First-principles data

Hf2GeTe2 (space group R-3m) by r2SCAN+rVV10 → volume 25.6 Å³/atom